When PbF2 (Fm-3m) is measured, the bulk modulus is 61 GPa (fluorite, mean cation polyhedral modulus, equals crystal's by symmetry).
Task: estimate the r2SCAN result for fluorite-type PbF2.
Answer: ∂Eg/∂p -4.8 meV/GPa, calculated change in band gap per unit volumetric strain 0.37 eV, calculated change in the smallest direct energy gap per unit volumetric strain 0.25 eV and bulk modulus 77.3 GPa